Computed values

compound  symmetry  case  functional  calculated E_g [eV]  lab value
Si7Ge2Sn5  #160  at 2 GPa  HSE06  0.48  -
aluminium selenide  #33  +1.6% axial strain along [100] at fixed cross-section  GW (G₀W₀@r2SCAN)  2.00  unstrained Al2Se3 (defect wurtzite, P63mc): band gap = 3.1 eV (300 K)